DFT results

Q: What does DFT-r2SCAN give for Sc₃Ni₂CdAl₃ (P6̄)?
A: The bulk modulus is 103 GPa.

Task: estimate the r2SCAN, by a search for non-collinear orders result for Li₃Mn₂Fe₃O₈ (P1).
Answer: net magnetisation with non-collinear spins allowed 1.43 μB per formula unit